- the reaction cyclo[C(CC)CHCHC(CH2)CHCH]* → cyclo[C(CC)CHCHC(CH)CHCH]* + H* on Ru(0001): optB88-vdW//rev-vdW-DF2 (remark: not checked against measurements) reaction energy at infinite separation of the adsorbed species 0.10 eV